First-principles data

Formula & Space group & Theory & Result \\
\hline
orthorhombic K2InCl5·H2O & Pnma & r2SCAN + spin-orbit coupling & VB spin splitting 0.00 meV; valence-band spin-splitting coefficient α 0.00 eV Å; conduction-band spin splitting 0.00 meV; conduction-band spin-splitting constant α 0.00 eV Å \\
rhombohedral C8H18F6O6P2S2 & R-3m & r2SCAN + spin-orbit coupling & VB spin splitting 0.00 meV; valence-band spin-splitting coefficient α 0.00 eV Å; conduction-band spin splitting 0.00 meV; conduction-band spin-splitting constant α 0.00 eV Å \\
cubic HgSrCs2Cl6 & Fm-3m & r2SCAN + spin-orbit coupling & VB spin splitting 0.00 meV; valence-band spin-splitting coefficient α 0.00 eV Å; conduction-band spin splitting 0.00 meV; conduction-band spin-splitting constant α 0.00 eV Å \\
monoclinic zirconium titanate (ZrTiO4) & P2_1/c & r2SCAN + spin-orbit coupling & VB spin splitting 0.00 meV; valence-band spin-splitting coefficient α 0.00 eV Å; conduction-band spin splitting 0.00 meV; conduction-band spin-splitting constant α 0.00 eV Å \\
Cu3NbSeS3 & R3m & r2SCAN + spin-orbit coupling & VB spin splitting 0.00 meV; conduction-band spin splitting 0.00 meV; conduction-band spin-splitting constant α 0.07 eV Å \\
orthorhombic Ba3GeO & Imma & r2SCAN + spin-orbit coupling & VB spin splitting 0.00 meV; valence-band spin-splitting coefficient α 0.00 eV Å; conduction-band spin splitting 0.00 meV; conduction-band spin-splitting constant α 0.00 eV Å \\
orthorhombic bismuth thiobromide (BiSBr) & Pnma & r2SCAN + spin-orbit coupling & VB spin splitting 0.00 meV; valence-band spin-splitting coefficient α 0.00 eV Å; conduction-band spin splitting 0.00 meV; conduction-band spin-splitting constant α 0.00 eV Å \\
C13H14N6O6 & P-1 & r2SCAN + spin-orbit coupling & VB spin splitting 0.00 meV; valence-band spin-splitting coefficient α 0.00 eV Å; conduction-band spin splitting 0.00 meV; conduction-band spin-splitting constant α 0.00 eV Å \\
rhombohedral Cs2HfB2O6 & R-3m & r2SCAN + spin-orbit coupling & VB spin splitting 0.00 meV; valence-band spin-splitting coefficient α 0.00 eV Å; conduction-band spin splitting 0.00 meV; conduction-band spin-splitting constant α 0.00 eV Å \\
triclinic RbSb2Se4 & P-1 & r2SCAN + spin-orbit coupling & VB spin splitting 0.00 meV; valence-band spin-splitting coefficient α 0.00 eV Å; conduction-band spin splitting 0.00 meV; conduction-band spin-splitting constant α 0.00 eV Å \\
monoclinic C10H8N8Pt & C2/c & r2SCAN + spin-orbit coupling & VB spin splitting 0.00 meV; valence-band spin-splitting coefficient α 0.00 eV Å; conduction-band spin splitting 0.00 meV; conduction-band spin-splitting constant α 0.00 eV Å \\
orthorhombic ZnLiNaH4 & Cmcm & r2SCAN + spin-orbit coupling & VB spin splitting 0.00 meV; valence-band spin-splitting coefficient α 0.00 eV Å; conduction-band spin splitting 0.00 meV; conduction-band spin-splitting constant α 0.00 eV Å \\
monoclinic Mn2WP12 & C2/c & r2SCAN + spin-orbit coupling & VB spin splitting 0.00 meV; valence-band spin-splitting coefficient α 0.00 eV Å; conduction-band spin splitting 0.00 meV; conduction-band spin-splitting constant α 0.00 eV Å \\
orthorhombic C5H8LiNO4 & P2_12_12_1 & r2SCAN + spin-orbit coupling & VB spin splitting 0.00 meV; conduction-band spin splitting 0.00 meV \\
triclinic TiRb2SeS2 & P-1 & r2SCAN + spin-orbit coupling & VB spin splitting 0.00 meV; valence-band spin-splitting coefficient α 0.00 eV Å; conduction-band spin splitting 0.00 meV; conduction-band spin-splitting constant α 0.00 eV Å \\
orthorhombic antimony sulfochloride (SbSCl) & Pnma & r2SCAN + spin-orbit coupling & VB spin splitting 0.00 meV; valence-band spin-splitting coefficient α 0.00 eV Å; conduction-band spin splitting 0.00 meV; conduction-band spin-splitting constant α 0.00 eV Å \\
monoclinic GaN5O14 & C2 & r2SCAN + spin-orbit coupling & VB spin splitting 1 meV; conduction-band spin splitting 0.00 meV \\
Y6RuI10 & P-1 & r2SCAN + spin-orbit coupling & VB spin splitting 0.00 meV; valence-band spin-splitting coefficient α 0.00 eV Å; conduction-band spin splitting 0.00 meV; conduction-band spin-splitting constant α 0.00 eV Å \\
monoclinic Ti6Ca2O11N2 & Cm & r2SCAN + spin-orbit coupling & VB spin splitting 3 meV; conduction-band spin splitting 0.00 meV \\
Rb2NaLuCl6 & Fm-3m & r2SCAN + spin-orbit coupling & VB spin splitting 0.00 meV; valence-band spin-splitting coefficient α 0.00 eV Å; conduction-band spin splitting 0.00 meV; conduction-band spin-splitting constant α 0.00 eV Å \\
hexagonal ZrRb2Si3O9 & P6_3/m & r2SCAN + spin-orbit coupling & VB spin splitting 0.00 meV; valence-band spin-splitting coefficient α 0.00 eV Å; conduction-band spin splitting 0.00 meV; conduction-band spin-splitting constant α 0.00 eV Å \\
monoclinic Mg2ScO6P & C2/c & r2SCAN + spin-orbit coupling & VB spin splitting 0.00 meV; valence-band spin-splitting coefficient α 0.00 eV Å; conduction-band spin splitting 0.00 meV; conduction-band spin-splitting constant α 0.00 eV Å \\
monoclinic SnCaSr & P2_1/m & r2SCAN + spin-orbit coupling & VB spin splitting 0.00 meV; valence-band spin-splitting coefficient α 0.00 eV Å; conduction-band spin splitting 0.00 meV; conduction-band spin-splitting constant α 0.00 eV Å \\
monoclinic NaBiS2O8 & P2_1/m & r2SCAN + spin-orbit coupling & VB spin splitting 0.00 meV; valence-band spin-splitting coefficient α 0.00 eV Å; conduction-band spin splitting 0.00 meV; conduction-band spin-splitting constant α 0.00 eV Å \\